Simulation summary

amorphous-SiO₂/β-Ga₂O₃(2̄01) stack, mean line of the regular O atoms inside the β-Ga2O3 in a stack by HSE06 ΔSCF (remark: one small model of the interface) => core-level O 1s binding energy (from the valence band maximum of β-Ga2O3, calibrated to one measured line) 527.84 eV
α-cristobalite SiO2(101) with 4.9 single silanols per nm², O atom (in AlClHO; bonded to H and Al; accepting an H bond from O) of the adsorbed product of the step O-AlCl2* + H2O → O-AlCl(OH)* + HCl (earlier: AlCl3 monomer binds at O-H and loses Cl as HCl), coverage 0.61 per nm² by r2SCAN ΔSCF on r2SCAN+rVV10 geometries (remark: its lab check passed, but had no case like this; the product may have lower forms) => core-level O 1s binding energy (from the vacuum level of the adsorbate-free surface, calibrated to one measured line) 538.04 eV, core-level O 1s binding-energy shift (relative to the substrate's own line) 0.07 eV, initial-state part of the O 1s shift (relative to the substrate's own line) -0.52 eV, final-state (screening) part of the O 1s shift (relative to the substrate's own line) 0.59 eV